First-principles data

[HSE06@PBE] Sr3P4 in Fdd2: calculated minimum vertical band gap = 1.700 eV
[LDA] 1T-titanium disulphide in P3̄m1, biaxial ε∥ = +2%, (0001) plane: softest optical mode frequency at q = 0 (negative if unstable) = 176.6 cm⁻¹
[PBE] 4H-carborundum, biaxial ε∥ = -0.8%, (0001) plane: softest optical mode frequency at q = 0 (negative if unstable) = 190.7 cm⁻¹, average high-frequency dielectric constant = 7.094; vs experiment: unstrained SiC (4H, P63mc): electronic permittivity 6.78 (along c)
[PET-OMat-S (machine-learned potential)] Pb₂P₂S₇ in C2, uniaxial [001] strain of -1% (remark: doubtful: it relaxed to a cell whose proportions differ from the given one's by over 8%): average volume per atom = 28 Å^3/atom
[PBE+D3(BJ)] In₃Se₂S in Cm, biaxial ε∥ = +3%, (001) plane: lattice constant a = 21.30 Å, lattice parameter b = 4.106 Å, cell length c = 8.375 Å, crystal density = 5.052 g/cm³, average nearest-neighbor distance ⟨dNN⟩ = 2.627 Å, d_min(In–first shell) = 2.567 Å
[PBEsol] Ba₂ZrTiO₆ in Pmm2, input geometry: Pmm2, No. 25: ΔHf = -3.3 eV/atom
[PBE] MgZrIr₆Si₄ in P6/mmm: ΔHf = -0.6 eV/atom
[PBE] HfZr3S8 in I-42m: ΔHf = -1.4 eV/atom